lithium nickel vanadate (LiNiVO4) (space group Imma, No. 74), element: Li by the removal of an element (r2SCAN+U, with a rival that only a learned potential relaxed), in part estimated by learned potentials => decomposition energy after full lithium extraction (negative if stable) 114 meV atom⁻¹, energy relative to competing phases after complete removal of lithium 114 meV atom⁻¹